Calculated properties

| Compound | Symmetry | Method | Result |
|---|---|---|---|
| Ba4CaCu2V4F28 | C2 | r2SCAN+U, with HSE06's ε∞ | wavenumber of the highest vibrational mode at the Brillouin zone center with TO–LO splitting 712 cm-1 |
| Cd2GeI6 | R-3m | r2SCAN+rVV10 | V/N 35.8 Å³ per atom |